First-principles data

* Si/Ti-terminated TiSi(210) with one Ti atom 0.8 Å below the surface replaced by Nb, b shortest, a longest axis (b < c < a): BEEF-vdW on rescaled rev-vdW-DF2 geometries (remark: the same calculation in rev-vdW-DF2 missed its lab check on pure metals) E_sub (Nb replacing Ti, solid Nb and Ti as references) 0.16 eV, energy of the impurity at this site relative to the same kind of site 5.1 Å deep (negative means more stable here) -0.05 eV
* elementary step Al(N(CH3)2)3* → Al(N(CH3)2)2* + N(CH3)2* on a CO-precovered (8.5 nm⁻²) Al/Ni-terminated NiAl(110) slab, supercell area of 1.64 nm²: rev-vdW-DF2 (remark: this method missed its lab check on clean surfaces' barriers; the surface itself rearranges; any barrier to entering the layer is left out) transition-state energy relative to the gas-phase reactant 0.23 eV
* the reactant complex of the gas-phase silylation RuF5 + SiH2Cl2 → Ru(SiHCl2)F4 + HF, quartet: PBE0-D3(BJ)//ωB97X-D3(BJ) (remark: not checked against measurements) enthalpy change from the free reactants at 298 K -81.3 kJ mol⁻¹
* N on O's site with added H near the interface of amorphous Al2O3 on amorphous InGaZnO4, 2.5 Å into the amorphous InGaZnO4 from interface 1: HISS (remark: one site in one model; shallow levels aren't counted; the passivant doesn't stay bonded at the defect; includes a wider rearrangement of the stack; a more oxidized form may be more stable) most stable defect charge state with the Fermi energy at the amorphous InGaZnO4 valence-band edge 6 e
* the reaction N2H4* + I* → NH2NH* + HI* on Mo(321) precovered with 5.4 I per nm², 1.11 nm² cell: harmonic transition-state theory on r²SCAN+rVV10//rev-vdW-DF2 (remark: the same calculation in rev-vdW-DF2 missed its lab check on clean surfaces' barriers; the layer rearranges into a higher form than its reference, and a lower one may exist) log10 of the forward rate constant in s⁻¹ at 200 °C, per site at unit coverages -0.7, log10 of the forward rate constant in s⁻¹ at 300 °C, per site at unit coverages 1.8, log10 of the forward rate constant in s⁻¹ at 400 °C, per site at unit coverages 3.5, log10(k_rev/s⁻¹) at 300 °C, per site at unit coverages 9.4
* bare monoclinic-phase HfO2 (-111) substrate, C atom (in C11H10Co2O5; bonded to O and Co, and to Hf of the surface) of the adsorbed product of the step CCTBA → CO* + C11H10Co2O5* (CCTBA dissociates at its Co-C bond), surface coverage 0.76 nm⁻²: HSE06 ΔSCF on r²SCAN+rVV10 geometries (remark: not checked against measurements; the product may have lower forms; less sure, as electrons probably drifted into a level that the hole pulls down) core-level C 1s binding-energy shift (relative to C bonded to O and Co in gaseous CCTBA, a mean over 6 such atoms) -0.83 eV
* clean Si(001)-2×1, strained by −3.0% in its plane, reaction Te (adatom) + Si (top layer) → Te (top layer) + Si (adatom) (incorporation of an adatom), 2.22 nm² cell: rev-vdW-DF2//r²SCAN+rVV10 (remark: not checked against measurements) reaction energy for incorporation (negative = exothermic) 0.16 eV
* Ru(CH3C(CH)CHC(CH2)CH3) adsorbed on Ru(10-15) precovered with 13.3 O per nm², 1.35 nm² cell: RPBE//rev-vdW-DF2 (remark: the same calculation in rev-vdW-DF2 missed its lab check on clean surfaces; the layer rearranges into a higher form than its reference, and a lower one may exist; the search may have missed a lower arrangement of the layer) formation energy w.r.t. Ru(s) + CH4(g) + H2(g) 9.25 eV
* hydroxyl-covered wurtzite-type ZnO(0001) bearing 5.6 bridge-bonded OH groups per square nanometer, surface Zn atom (bonded to 4 O; 1.3 Å below the adsorbate-free surface's top heavy atom; one of 2 alike) beside intact adsorbed AlCl3, surface coverage 0.92 nm⁻²: PBEsol ΔSCF on r²SCAN+rVV10 geometries (remark: its lab check passed, but had no case like this; the slab has an unscreened polarization field; partly dissociated, with a bond stretched by over 18%; the slab's own field lowers the top's lines by roughly 0.2 eV against the substrate's; at best metastable, as a reacted form is lower; a bond of the surface opens) Zn 2p3/2 core-level shift with respect to the substrate line 0.54 eV
* clean C54-TiSi2(001) slab, surface Si atom (bonded to 2 Si and 3 Ti, and to N of the adsorbate; 0.1 Å below the adsorbate-free surface's top heavy atom) beside intact adsorbed NH, surface coverage 0.64 nm⁻²: PBEsol ΔSCF on r²SCAN+rVV10 geometries (remark: its lab check passed, but had no case like this; the thin slab distorts; the surface is metastable, as it has a lower form) BE(Si 2p3/2) relative to the Fermi edge with single-line experimental calibration 99.90 eV, Si 2p3/2 core-level shift with respect to the substrate line 0.75 eV
* Pt adatom on N-covered Pt(111) (θ = 0.25 ML): r²SCAN+rVV10 (remark: this method missed its lab check on metal adatoms; the program warned about an electronic state; the added element's arrangement is assumed) atomic adsorption energy with respect to the isolated atom (negative means binding) -4.086 eV
* gas-phase abstraction Ir(EtCp)(CO)2 + H → Ir(cyclo[C(CHCH3)CHCHCHCH])(CO)2 + H2: PW6B95-D3(BJ)//ωB97X-D3(BJ) (remark: the same calculation in ωB97M-V missed its lab check on activation energies) enthalpy of the doublet transition state relative to the separated reactants at 298 K 13.8 kJ mol⁻¹